Computed values

A nearest-neighbor Hf_Zr–O_i pair in monoclinic zirconium(IV) oxide (charge +1, spin 1/2, about C1 symmetry, nucleus: Zr with 7 O at 2.07 to 2.27 Å, 3.23 Å from the atom with the most spin) was studied in hybrid DFT (HSE06) (remark: this charge is never the stable one), where its ⁹¹Zr quadrupole coupling constant CQ equals -14.7 MHz, its electric field gradient asymmetry parameter equals 0.56, its ∫(ρ↑ − ρ↓) dV over the atom's Voronoi cell equals -0.003 electrons, its s-orbital spin population in the atom's PAW sphere equals -0.001 electrons and its integrated d spin density inside the atomic PAW sphere equals -0.002 electrons.
A nearest-neighbor N_O–Ta_Hf pair in ordered Hf0.5Zr0.5O2 (space group Pc) (polar orthorhombic phase, Hf and Zr in alternate (001) planes, charge -1, spin 1/2, on the O site with 2 Hf and 2 Zr at a mean 2.19 Å, about C1 symmetry, nucleus: Zr with 7 O at 2.04 to 2.25 Å, 3.46 Å from the atom with the most spin) was studied in PBEsol on HSE06 geometries (remark: not checked against measurements), where its ⁹¹Zr quadrupole coupling constant CQ equals -18.5 MHz.